When the (110) face of PbLi2Sn [Fm-3m, no. 225] (9.9 Å film) is calculated with WC, the workfunction is 3.5 eV.
We ran r2SCAN+SOC on a (10-10) film of TiReSi (about 8 Å thick (on the ordered crystal's own axes)) and found that its workfunction is 4.6 eV.
We ran r2SCAN meta-GGA on the (0001) surface of Ag [R-3m] (21.3 Å film) and found that its average nearest-neighbor distance ⟨d_NN⟩ is 2.887 Å, its slab thickness d between the centres of the outermost atoms is 19.10 Å and its minimum atomic pair distance r_min is 2.887 Å.
When the (10-10) surface of Na2LiF3 [P-3m1] (11.0 Å film) is calculated with PBE+D4, the EA is 1.6 eV.
When the (001) face of PbCl2-type ThS2 [Pnma, no. 62] (8.6 Å film) is calculated with HSE03, the calculated band gap E_g is 3.7 eV.
When a neutral Ge vacancy in simple cubic Ge (32-atom cell) is calculated with r2SCAN meta-GGA, the near-Fermi-level density of states (DOS, window half-width ≈ 0.4 eV) is 0.419 states/eV per atom.
We ran MACE-MPA-0 (machine-learned potential) on the (11-20) face of Li2NbBiO6 [R-3, no. 148] (10.4 Å film) and found that its γ_surf is 0.7 J m-2.
We ran DFT (PBE) on a neutral O vacancy (site 5 of 5) in TaNbO5 [Pm] (28-atom cell, from the pure elements) and found that its energy of formation is 5.7 eV.
When B20 MnSi is calculated with DFT (PBEsol), the near-Fermi-level density of states (DOS, window half-width ≈ 0.2 eV) is 0.658 states/eV per atom, the spin polarisation of the electronic states near the Fermi level is -46.25 % and the highest spin moment of any atom is 1.011 μ_B. In the lab, it shows an ordered moment of 0.4 μB (cubic B20, for Mn, helimagnetic ordered state).
When glaserite-type K1.5Na0.5CrO4 is calculated with DFT (PBEsol), the a-axis lattice constant is 5.823 Å and the c-axis length is 7.485 Å. As measured, it has a = 5.858, c = 7.523 Å.
We ran DFT-LDA on a Ba atom occupying a Cs lattice site in ordered Cs0.5K0.5H [R-3m, no. 166] (1 in 7) (remark: doubtful: a missing or small moment may come from starting with too little spin, or none) and found that its M_tot per cell is 0.000 μ_B and its highest spin moment of any atom is 0.000 μ_B.
We ran r2SCAN meta-GGA on the (11-20) surface of Cd5S3SeTe [R3m] (6.4 Å film) and found that its EA is 3.9 eV.
When the (001) face of scheelite-type ZrGeO4 (13.2 Å film) is calculated with DFT (PBE) (remark: doubtful: it includes the strain energy of another functional's geometry), the γ_surf is 0.8 J m-2.
We ran HSE06 hybrid DFT on the (110) face of antifluorite Mg2Si (9.0 Å film) and found that its EA is 3.1 eV.
When Sc3BiO4S2 [Amm2, no. 38] is calculated with WC (remark: doubtful: it includes the strain energy of another functional's geometry), the ΔE_mix vs. I4/mmm Bi2O2S and I4/mmm Sc2O2S is 34.88 meV/atom.
We ran DFT (PBEsol) on the (10-10) surface of wurtzite ZnSe [P63mc] (10.5 Å film) and found that its E_vac − E_VBM is 5.8 eV. When ZnSe (F-43m) is measured, the ionisation energy is 6.76 eV.
We ran r2SCAN meta-GGA on an atomically thin sheet of ordered Hf0.5Ti0.5SSe and found that its a-axis lattice constant is 3.608 Å, its b-axis length is 6.250 Å and its vertical height h between the lowest and highest atoms is 3.114 Å.
When a Bi atom occupying a Ta lattice site in TaWS2Se2 [P-6m2, no. 187] (25% Bi) is calculated with DFT-LDA (remark: doubtful: the average over energy may be far from the value at the Fermi level itself, and can even change the other way), the near-Fermi-level density of states (DOS, window half-width ≈ 0.4 eV) is 0.321 states/eV per atom.
When a neutral Zn vacancy in Mg3ZnO4 [R-3m] (32-atom cell, from the pure elements) is calculated with DFT (PBE) (remark: doubtful: it includes the strain energy of another functional's geometry), the energy of formation is 5.0 eV.
When CSi3 [R3m, no. 160] is calculated with DFT (PBEsol), the formation energy is 0.3 eV per atom.
When a neutral Te vacancy in a sheet of WSeTe (36-atom cell) is calculated with r2SCAN meta-GGA (remark: doubtful), the E_vac − E_VBM is 5.5 eV.
We ran AM05 on the (10-10) surface of NiAs-type CrSb [P63/mmc] (6.7 Å film) and found that its workfunction is 4.6 eV.
When the (100) face of Cu2NI [C2, no. 5] (9.3 Å film) is calculated with RPBE, the E_vac − E_VBM is 5.6 eV.
We ran rVV10 on Zr2As3Se [P4mm] and found that its near-Fermi-level density of states (DOS, window half-width ≈ 0.4 eV) is 0.242 states/eV per atom.
When a neutral Te vacancy (site 3 of 3) in ordered Sb2Se0.5Te2.5 [P-1, no. 2] (30-atom cell, from the pure elements) is calculated with PBE+D3 (remark: doubtful: it includes the strain energy of another functional's geometry), the energy of formation is 1.6 eV.
We ran r2SCAN meta-GGA on a Mo atom occupying a Nb lattice site in NbSi2 [P3_112, no. 151] (1 in 9) and found that its energy of substitution is 0.4 eV.
When Si2GeN4 [Imma, no. 74] is calculated with DFT (PBEsol), the mean high-frequency relative permittivity is 5.867.
When the (111) face of CaF2 [Fm-3m, no. 225] (18.8 Å film) is calculated with HSE06@PBE, the E_vac − E_VBM is 9.9 eV. Experimentally, CaF2 (Fm-3m) has an ionisation energy of 11.96 eV (printed as work function, counted from valence band top).
We ran PBE+D4 on the (010) face of In3AsSb2 [Imm2, no. 44] (6.8 Å film) (remark: doubtful: it includes the strain energy of another functional's geometry) and found that its γ_surf is 0.6 J m-2.
When a neutral Sb antisite on the Bi site (site 2 of 4) in Bi2SbTe3 [P3m1, no. 156] (36-atom cell, from the pure elements) is calculated with PBE+D3 (remark: doubtful: it includes the strain energy of another functional's geometry), the energy of formation is 0.2 eV.
We ran HSE06@PBE on wurtzite ZnS [P6_3mc, no. 186] and found that its calculated band gap E_g is 3.4 eV. Experiment gives it a band gap of 3.91 eV (2H, 2 K, gap at Gamma).
When the (111) face of beta-Co (22.0 Å film) is calculated with DFT (PBE) (remark: doubtful: it includes the strain energy of another functional's geometry), the γ_surf is 2.1 J m-2. Experiment gives Co (Fm-3m) a mean surface energy of 2.282 J/m² (high temperature, near melting point).